Relaxed structures from a DFT study of a free-standing (0001) film of 6 cation layers cut from hexagonal (P-3m1) La2O3; indexed on a 3.9 × 3.9 × 6.1 Å cell, 2×2 cell, bare, doped with 1 Si for La and 1 N for O per 53 Å² cell

They can include metastable forms, forms that only their symmetry keeps from distorting, and reference structures, such as a clean host or a free molecule. Many lattices were held, and may come from another functional. Learned potentials proposed many of the starting structures, and made any amorphous part.

A film (23 La, 1 N, 35 O and 1 Si atoms), relaxed in r2SCAN+rVV10:
60
Lattice="7.8549 0 0 3.9274 6.8025 0 0 0 30.9" pbc="T T F"
O 1.759 1.286 7.012
O 5.682 1.286 7.011
O 3.72 4.689 7.047
O 7.647 4.691 7.013
La 3.721 2.413 7.629
La 7.648 2.421 7.613
La 5.691 5.826 7.63
La 9.606 5.826 7.629
O 3.721 0.155 9.115
O 7.648 0.173 9.136
O 5.7 3.544 9.136
O 9.595 3.544 9.136
La 1.745 1.294 10.613
La 5.695 1.294 10.613
La 3.72 4.688 10.608
La 7.648 4.675 10.61
O 3.721 2.425 11.263
O 7.648 2.42 11.295
O 5.681 5.819 11.26
O 9.616 5.82 11.26
O 1.763 1.283 13.048
O 5.678 1.283 13.049
O 7.648 4.695 13.043
O 3.72 4.689 13.068
La 3.72 2.408 13.695
La 5.698 5.826 13.692
La 9.598 5.827 13.692
La 7.648 2.422 13.76
O 7.647 0.134 15.177
O 5.671 3.566 15.168
O 9.624 3.565 15.167
O 3.72 0.148 15.308
La 3.72 4.694 16.446
La 1.758 1.277 16.798
La 5.68 1.277 16.798
La 7.646 4.689 16.806
O 7.647 2.414 17.29
O 3.72 2.594 17.475
O 5.536 5.732 17.486
O 9.759 5.731 17.486
O 1.767 1.292 19.107
O 5.672 1.29 19.106
O 7.647 4.679 19.119
La 3.72 2.338 19.906
La 7.646 2.41 19.96
La 5.786 5.872 19.96
La 9.511 5.868 19.959
O 11.575 6.773 20.776
O 5.521 3.655 20.913
O 9.769 3.65 20.917
O 3.723 0.165 21.013
Si 7.647 0.218 22.453
N 7.641 1.932 22.66
O 5.135 6.228 22.904
O 10.161 6.225 22.904
La 5.776 3.532 23.155
La 9.508 3.508 23.157
La 3.739 0.071 23.285
O 3.723 2.384 23.597
O 7.649 4.701 23.889

A film (23 La, 1 N, 35 O and 1 Si atoms), relaxed in r2SCAN+rVV10:
60
Lattice="7.8549 0 0 3.9274 6.8025 0 0 0 30.9" pbc="T T F"
O 1.654 1.307 7.032
O 3.616 4.704 7.026
O 7.545 4.705 7.013
O 5.579 1.307 7.051
La 3.614 2.442 7.641
La 7.549 2.445 7.638
La 5.585 5.836 7.625
La 9.506 5.833 7.637
O 3.61 0.154 9.144
O 7.552 0.164 9.149
O 5.588 3.59 9.14
O 9.503 3.578 9.128
La 1.653 1.292 10.617
La 5.583 1.301 10.62
La 3.628 4.712 10.617
La 7.537 4.711 10.627
O 3.624 2.434 11.263
O 7.541 2.433 11.275
O 5.582 5.84 11.298
O 9.511 5.844 11.278
O 1.656 1.313 13.047
O 3.612 4.697 13.047
O 5.579 1.303 13.088
O 7.554 4.699 13.065
La 3.604 2.446 13.7
La 7.561 2.438 13.706
La 9.518 5.822 13.706
La 5.576 5.842 13.765
O 3.615 0.175 15.192
O 7.544 0.169 15.161
O 5.575 3.57 15.191
O 9.523 3.561 15.312
La 5.574 1.298 16.456
La 1.672 1.316 16.817
La 3.619 4.683 16.818
La 7.545 4.705 16.783
O 5.577 5.845 17.342
O 3.782 2.342 17.499
O 7.398 2.348 17.469
O 9.514 5.996 17.469
O 1.641 1.33 19.128
O 3.611 4.698 19.131
O 7.539 4.693 19.079
La 7.605 2.494 19.906
La 9.5 5.721 19.942
La 5.584 5.843 19.915
La 3.505 2.512 20.052
O 3.739 0.217 20.763
O 7.381 0.252 20.912
O 5.599 3.466 20.925
O 9.443 3.596 21.021
Si 3.608 0.251 22.454
O 6.108 6.182 22.68
N 3.562 1.922 22.862
O 8.9 6.187 22.909
La 7.426 0.102 23.15
La 5.457 3.545 23.179
La 9.613 3.491 23.313
O 7.511 2.395 23.613
O 3.607 4.759 23.887

A film (23 La, 1 N, 35 O and 1 Si atoms), relaxed in r2SCAN+rVV10:
60
Lattice="7.8549 0 0 3.9274 6.8025 0 0 0 30.3" pbc="T T F"
O 1.981 1.14 7.017
O 5.921 1.139 7.019
O 3.951 4.552 7.02
O 7.878 4.545 7.108
La 3.951 2.276 7.627
La 7.879 2.257 7.65
La 5.898 5.689 7.65
La 9.859 5.688 7.651
O 0.025 0.01 9.112
O 3.95 0.06 9.162
O 2.03 3.385 9.162
O 5.872 3.385 9.163
La 2.003 1.152 10.638
La 5.899 1.153 10.638
La 3.951 4.525 10.638
La 7.878 4.544 10.606
O 3.951 2.277 11.339
O 7.879 2.27 11.271
O 5.909 5.681 11.271
O 9.848 5.681 11.269
O 7.879 4.545 12.999
O 2.006 1.153 13.098
O 5.897 1.154 13.098
O 3.951 4.523 13.098
La 7.879 2.292 13.718
La 5.929 5.67 13.718
La 9.829 5.67 13.717
La 3.952 2.276 13.766
O 0.024 0.009 15.196
O 6.015 3.468 15.23
O 9.742 3.468 15.231
O 7.88 6.697 15.23
La 1.972 1.134 16.721
La 5.932 1.133 16.72
La 7.879 4.544 16.723
La 3.952 4.564 16.72
N 3.952 2.277 17.262
O 7.879 2.178 17.503
O 5.831 5.727 17.503
O 9.928 5.727 17.503
Si 3.953 2.277 18.994
O 7.88 4.544 19.013
O 2.547 1.465 19.405
O 5.359 1.465 19.405
O 3.953 3.901 19.405
La 7.88 2.394 19.931
La 6.018 5.62 19.931
La 9.742 5.619 19.931
O 0.025 0.009 20.89
O 6.304 3.634 21.344
O 9.456 3.634 21.343
O 7.881 6.364 21.344
La 2.011 1.156 22.596
La 5.894 1.156 22.596
La 3.953 4.519 22.596
La 7.88 4.545 22.949
O 3.953 2.277 23.233
O 7.881 2.097 23.282
O 5.761 5.768 23.283
O 10 5.768 23.283

A film (23 La, 1 N, 35 O and 1 Si atoms), relaxed in r2SCAN+rVV10:
60
Lattice="7.8549 0 0 3.9274 6.8025 0 0 0 30.4" pbc="T T F"
O 1.948 1.169 7.016
O 3.908 4.564 7.02
O 7.843 4.563 7.023
O 5.875 1.164 7.064
La 3.903 2.303 7.637
La 7.849 2.302 7.637
La 5.876 5.701 7.626
La 9.804 5.689 7.641
O 3.887 0.019 9.146
O 7.863 0.019 9.145
O 9.804 3.429 9.123
O 5.874 3.456 9.151
La 1.949 1.156 10.623
La 5.876 1.167 10.609
La 3.922 4.568 10.628
La 7.83 4.569 10.627
O 3.912 2.298 11.273
O 7.841 2.298 11.272
O 5.877 5.7 11.308
O 9.804 5.698 11.267
O 5.877 1.168 13.031
O 1.949 1.161 13.068
O 3.92 4.566 13.076
O 7.834 4.566 13.075
La 3.917 2.289 13.717
La 7.837 2.289 13.716
La 5.877 5.706 13.74
La 9.805 5.709 13.708
O 3.962 0.042 15.213
O 7.795 0.042 15.212
O 5.877 3.396 15.211
O 9.805 3.449 15.216
La 5.878 1.159 16.69
La 3.883 4.543 16.681
La 7.876 4.543 16.68
La 1.951 1.211 16.778
O 5.88 5.691 17.219
O 3.866 2.36 17.409
O 7.891 2.36 17.409
O 9.807 5.595 17.402
O 5.879 1.143 18.948
Si 5.88 5.739 18.961
O 4.485 4.843 19.192
O 7.275 4.843 19.193
N 1.952 0.615 19.282
La 4.002 2.19 19.887
La 7.756 2.19 19.887
La 9.807 5.765 19.877
O 9.807 3.498 20.86
O 4.33 0.108 21.306
O 7.428 0.108 21.305
O 5.879 2.92 21.298
La 1.951 0.943 22.422
La 3.889 4.464 22.638
La 7.867 4.465 22.637
La 5.879 1.067 22.9
O 3.727 2.249 23.175
O 8.032 2.25 23.173
O 5.879 5.572 23.192
O 9.806 5.448 23.384

A film (23 La, 1 N, 35 O and 1 Si atoms), relaxed in r2SCAN+rVV10:
60
Lattice="7.8549 0 0 3.9274 6.8025 0 0 0 30.9" pbc="T T F"
O 3.905 4.551 7.009
O 7.843 4.55 7.016
O 1.946 1.171 7.065
O 5.875 1.166 7.172
La 3.89 2.319 7.677
La 7.86 2.317 7.679
La 5.873 5.682 7.651
La 9.804 5.658 7.663
O 9.806 3.461 9.111
O 5.87 3.507 9.174
O 3.953 6.762 9.197
O 7.794 6.768 9.2
La 5.875 1.151 10.58
La 1.949 1.123 10.658
La 3.926 4.575 10.684
La 7.821 4.573 10.679
O 3.899 2.299 11.267
O 7.854 2.295 11.261
O 9.801 5.679 11.313
O 5.873 5.682 11.366
O 5.877 1.163 12.926
O 1.951 1.126 13.126
O 3.927 4.576 13.231
O 7.82 4.569 13.207
La 3.953 2.248 13.735
La 7.805 2.245 13.74
La 9.794 5.779 13.745
La 5.883 5.712 13.834
O 4.159 0.233 15.234
O 7.571 0.189 15.244
O 5.901 3.086 15.298
O 1.933 3.299 15.372
O 5.886 5.685 16.394
La 3.875 4.547 16.626
La 7.835 4.468 16.694
La 1.989 1.139 16.783
La 5.875 1.163 16.803
O 9.771 5.608 17.468
O 3.82 2.345 17.602
O 7.966 2.25 17.623
O 4.483 4.856 18.929
O 7.277 4.848 19.013
O 5.858 1.27 19.432
Si 5.866 5.459 19.69
N 1.933 0.396 19.785
La 4.042 2.607 19.915
La 9.634 5.713 19.862
La 7.963 2.115 19.969
O 9.811 3.533 20.777
O 5.775 4.528 21.094
O 11.262 6.398 21.579
O 8.224 6.349 21.734
La 2.128 0.654 22.264
O 7.833 2.143 22.631
O 4.044 2.205 22.582
La 3.973 4.548 22.915
La 5.925 0.72 23.005
La 7.872 4.444 22.986
O 5.939 5.634 23.679
O 9.845 5.333 23.891

A film (23 La, 1 N, 35 O and 1 Si atoms), relaxed in r2SCAN+rVV10:
60
Lattice="7.8549 0 0 3.9274 6.8025 0 0 0 30.6" pbc="T T F"
O 1.934 1.114 6.98
O 5.86 1.093 7.223
O 3.88 4.525 7.224
O 7.843 4.526 7.231
La 3.853 2.221 7.722
La 7.871 2.219 7.727
La 5.861 5.702 7.728
La 9.792 5.65 7.87
O 0.095 0.055 9.211
O 3.774 0.053 9.224
O 1.938 3.237 9.225
O 5.856 3.378 9.385
La 1.933 1.113 10.74
La 5.854 1.185 10.746
La 3.955 4.47 10.746
La 7.769 4.484 10.751
O 9.797 5.652 11.21
O 3.876 2.232 11.454
O 7.839 2.234 11.451
O 5.854 5.667 11.451
O 5.85 1.238 13.185
O 4 4.438 13.185
O 7.742 4.468 13.165
O 1.941 1.117 13.273
La 9.811 5.66 13.717
La 3.861 2.223 13.908
La 7.85 2.23 13.881
La 5.857 5.677 13.882
O 11.469 6.616 15.215
O 9.779 3.782 15.272
O 8.171 6.574 15.272
O 5.94 3.425 15.621
La 5.841 1.044 16.706
La 3.827 4.526 16.706
La 7.95 4.588 16.666
O 8.442 1.946 17.445
N 3.509 2.021 17.427
O 5.912 6.33 17.444
O 9.832 5.671 17.576
Si 2.049 1.178 17.695
O 7.783 4.488 19.1
O 5.956 1.225 19.157
O 4.043 4.537 19.156
O 1.985 1.14 19.457
La 4.02 2.315 19.84
La 7.835 2.323 19.906
La 5.934 5.615 19.906
La 9.841 5.675 19.864
O 5.971 3.44 21.313
O 9.804 3.558 21.37
O 7.988 6.702 21.37
O 11.698 6.747 21.393
La 1.987 1.141 22.787
La 5.923 1.097 22.88
La 3.917 4.573 22.881
La 7.916 4.564 22.911
O 3.934 2.265 23.388
O 7.905 2.253 23.424
O 5.909 5.709 23.424
O 9.855 5.683 23.62

A film (23 La, 1 N, 35 O and 1 Si atoms), relaxed in r2SCAN+rVV10:
60
Lattice="7.8549 0 0 3.9274 6.8025 0 0 0 30.6" pbc="T T F"
O 5.891 1.131 6.992
O 1.964 1.112 7.237
O 3.945 4.54 7.224
O 7.836 4.539 7.226
La 3.974 2.24 7.732
La 7.809 2.238 7.733
La 9.819 5.714 7.735
La 5.891 5.662 7.869
O 4.052 0.059 9.229
O 7.734 0.063 9.227
O 5.888 3.262 9.227
O 1.965 3.405 9.387
La 5.892 1.132 10.747
La 1.963 1.197 10.744
La 3.873 4.496 10.757
La 7.913 4.501 10.757
O 5.892 5.667 11.226
O 3.945 2.251 11.454
O 7.838 2.255 11.454
O 9.822 5.688 11.461
O 1.962 1.244 13.169
O 3.834 4.471 13.189
O 7.952 4.475 13.189
O 5.892 1.136 13.28
La 5.892 5.68 13.729
La 3.948 2.238 13.898
La 7.834 2.242 13.898
La 9.822 5.701 13.886
O 5.894 3.783 15.267
O 4.24 6.613 15.262
O 7.542 6.618 15.263
O 9.82 3.406 15.618
La 4.02 4.59 16.666
La 7.767 4.593 16.666
La 1.964 1.05 16.777
O 4.491 1.977 17.328
O 7.295 1.976 17.327
O 9.82 6.348 17.344
O 5.893 5.649 17.546
Si 5.893 1.168 17.645
O 3.836 4.49 19.067
O 7.95 4.49 19.067
N 1.965 1.229 19.212
O 5.893 1.175 19.346
La 3.855 2.33 19.941
La 7.932 2.331 19.941
La 9.821 5.62 19.892
La 5.894 5.68 19.853
O 9.821 3.555 21.338
O 5.893 3.578 21.395
O 3.886 6.647 21.41
O 7.901 6.648 21.409
La 1.965 1.08 22.837
La 5.892 1.072 22.854
La 3.943 4.573 22.929
La 7.842 4.573 22.929
O 3.919 2.23 23.36
O 7.867 2.23 23.36
O 5.893 5.713 23.608
O 9.821 5.689 23.601

A film (23 La, 1 N, 35 O and 1 Si atoms), relaxed in r2SCAN+rVV10:
60
Lattice="7.8549 0 0 3.9274 6.8025 0 0 0 30.8" pbc="T T F"
O 1.964 1.133 7.017
O 5.891 1.077 7.421
O 3.879 4.561 7.42
O 7.903 4.561 7.42
La 3.861 2.227 7.838
La 7.922 2.227 7.838
La 5.892 5.744 7.838
La 9.819 5.667 8.092
O 0.234 0.133 9.358
O 3.693 0.133 9.358
O 1.964 3.13 9.358
O 5.891 3.4 9.457
La 5.892 1.205 10.843
La 3.991 4.497 10.843
La 7.792 4.497 10.843
La 1.964 1.132 10.894
N 9.819 5.667 11.223
O 4.023 2.321 11.695
O 7.761 2.32 11.696
O 5.892 5.558 11.696
Si 9.819 5.667 12.975
O 1.965 1.132 13.233
O 5.892 0.487 13.382
O 3.369 4.856 13.382
O 8.415 4.856 13.382
La 3.841 2.215 14.077
La 7.944 2.215 14.077
La 5.892 5.768 14.077
O 5.892 3.399 15.148
O 0.323 0.184 15.512
O 3.607 0.184 15.512
O 1.966 3.029 15.512
La 5.893 1.096 16.877
La 3.898 4.551 16.877
La 7.887 4.551 16.877
La 1.965 1.132 17.047
O 9.82 5.667 17.499
O 4.028 2.322 17.587
O 7.757 2.323 17.587
O 5.893 5.552 17.587
O 5.893 1.111 19.315
O 3.911 4.543 19.314
O 7.874 4.544 19.314
O 1.965 1.132 19.551
La 3.989 2.299 20.018
La 7.798 2.3 20.018
La 5.893 5.598 20.018
La 9.821 5.667 20.027
O 5.894 3.399 21.381
O 9.82 3.541 21.545
O 7.978 6.729 21.544
O 11.661 6.728 21.545
La 1.966 1.131 22.897
La 5.893 1.079 23.039
La 3.883 4.559 23.039
La 7.902 4.559 23.039
O 3.912 2.255 23.539
O 7.875 2.255 23.539
O 5.893 5.686 23.54
O 9.82 5.667 23.783
